DFT results

* Li2BiNbO6 (P4/m, tetragonal), at 8 GPa: r²SCAN relative change in volume ΔV/V0 -4.943 %
* Y2GeMoS8 (I-4m2, tetragonal): PBEsol calculated minimum direct band gap 0.786 eV